DFT results

formula & space group & system & theory & result \\
\hline
NaAgCdGeSe4 & I-4 & -0.5% uniaxial strain along [100] & evGW@r²SCAN & calculated smallest direct gap 2.217 eV \\
MgAl$_5$ & P-62m & - & DFT (PBEsol) & intrinsic resistivity at 300 K 4.3 μΩ cm \\